Task: estimate the DFT (r2SCAN) result for IrAs3 (space group Im-3).
Answer: formation energy -0.49 eV per atom

Task: estimate the r²SCAN+rVV10 result for RbTlNi₄S₄ (space group P4/mmm).
Answer: formation energy -0.57 eV per atom

Q: What does DFT (r2SCAN) give for KNi₂As₂ (space group P3̄m1)?
A: The formation energy is -0.38 eV per atom.

Task: estimate the DFT (r2SCAN) result for BaSrCd₄ (space group Imm2).
Answer: formation energy -0.37 eV per atom

Task: estimate the optB86b-vdW result for BPN₂F₂ (space group Pc).
Answer: formation energy -1.62 eV per atom

Q: What does r²SCAN+rVV10 give for PbEu₃Se₄ (space group Pmmm)?
A: The formation energy is -1.92 eV per atom.

Q: What does r²SCAN+U give for CrV₄O₆ (space group P1)?
A: The formation energy is -2.25 eV per atom.

Task: estimate the DFT (r2SCAN) result for KLi₂P (space group R3̄m).
Answer: formation energy -0.66 eV per atom

Q: What does r²SCAN+U give for Dy₂VO₅ (space group P2₁/c)?
A: The formation energy is -3.46 eV per atom.

Task: estimate the DFT (PBE) result for MgAlSiN3 (space group Cc).
Answer: formation energy -1.22 eV per atom

In the lab, VN (Fm-3m) shows a formation enthalpy of -217.2 kJ/mol, or -1.126 eV/atom (298 K).
Task: estimate the DFT (r2SCAN) result for VN (space group P6₃/mmc) (without spin polarization).
Answer: formation energy -1.22 eV per atom

In the lab, Fe2O3 (hematite, R-3c) shows a formation enthalpy of -196.8 kcal/mol (298 K).
Q: What does r²SCAN+U give for Fe₂O₃ (space group P1̄)?
A: The formation energy is -1.64 eV per atom.

Task: estimate the DFT (PBE) result for Li₅HS₂ (space group P6₃/mmc).
Answer: formation energy -1.09 eV per atom

When SiO2 (phase not stated) is measured, the formation enthalpy is -910.9 kJ/mol (298.15 K, solid).
Task: estimate the DFT (PBE) result for SiO₂ (space group I222).
Answer: formation energy -2.69 eV per atom

Q: What does DFT (PBE) give for KTl2AlF6 (space group Fm-3m)?
A: The formation energy is -2.73 eV per atom.

Task: estimate the DFT (r2SCAN) result for LiCo₃N (space group Pm3̄m).
Answer: formation energy -0.03 eV per atom